{"formula": "a-InZnO (In:Zn = 1:5)", "case": "Zn atom (bonded to 5 O; to 4 O without the defect; 2.73 Å from the defect) at interstitial H (charge +1; as a hydroxyl; nearest metals Zn at 2.4 Å, Zn at 2.5 Å, Zn at 2.6 Å, Zn at 2.6 Å and Zn at 2.7 Å)", "xc": "DFT (r2SCAN)", "remark": "not checked against measurements; a learned potential made the glass; includes a lasting rearrangement of the glass; without the cell's charged background, about 0.2 eV higher per unit of positive charge; with the core hole its sign may differ", "initial-state Zn 1s core-level binding energy shift relative to the Zn average in the defect-free film [eV]": -0.25, "ΔE_B(Zn 1s, initial state) with respect to the same site in the defect-free cell [eV]": -0.13}
{"formula": "gaseous LuO", "case": "name: lutetium monoxide", "xc": "ωB97M-V//ωB97X-D3(BJ)", "proportion of Lu 6s character in the vertically ionised molecular orbital [%]": 85, "ionized-orbital character not attributable to occupied free-atom shells (vertical ionization) [%]": 9, "√⟨r²⟩ of the orbital emptied upon vertical ionization [Å]": 2.1}